Simulation summary

1. interstitial hydrogen near the interface of a HfO2 layer on In-terminated InAs(001), 2.1 Å into the InAs from interface 1, the upper cation-terminated (001) face of InAs against HfO2, bonded to 1 As at charge +1, bonded to 1 In at charge -1: HSE06 (remark: one site in one model; shallow levels aren't counted) thermodynamically stable charge state for all Fermi levels in the InAs gap 1 e